Computed values

Formula	Space group	Functional	Result
TaS (tantalum monosulfide)	R-3m	r2SCAN+rVV10	formation energy from the elements -0.94 eV/atom
aktashite (As<sub>4</sub>Cu<sub>6</sub>Hg<sub>3</sub>S<sub>12</sub>)	-	HSE	theoretical band gap E<sub>g</sub> 1.30 eV
B<sub>2</sub>Na<sub>3</sub>O<sub>6</sub>Sc	P2<sub>1</sub>/c	r²SCAN	magnetic moment per atom 0.00 Bohr magnetons per atom
L21 MnRu<sub>2</sub>Sn	-	r²SCAN	average volume per atom 14.9 Å^3/atom